compound  space group  system  theory  remark  substitution energy [eV]
D022 NbAl3  I4/mmm  Fe substituting for Al (site 2 of 2), 1 in 27  MACE-MPA-0 (machine-learned potential)  -  1.00
Al6Cu2Mo  P-3m1, No. 164  substitutional W on the Mo site (WMo), 1/4 substitution  r2SCAN-L  doubtful: it includes the strain energy of another functional's geometry  0.65
L12 InPt3  -  substitutional Al on the Pt site (AlPt), 1/24 substitution  PET-MAD-S 1.6 (machine-learned potential)  -  -1.44
Al9Fe2Ba  P6/mmm, No. 191  substitutional Mn on the Fe site (MnFe), 1/4 substitution  DFT-r2SCAN  -  0.14